Computed values

compound, case, theory, remark, "log10(sr) at 300 °C, with sr the reactive sticking coefficient without blocking by the layer"
reaction Ir(C2H4)2(Cp)* → Ir(cyclo[CCHCHCHCH])(C2H4)2* + H* on Ir(211) precovered with 7.7 O per nm², 1.82 nm² surface supercell, harmonic transition-state theory on optB88-vdW//rev-vdW-DF2, "the same calculation in rev-vdW-DF2 missed its lab check on clean surfaces' barriers; any barrier to entering the layer is left out; may be too fast, as any rise to the separated fragments isn't counted", 0.0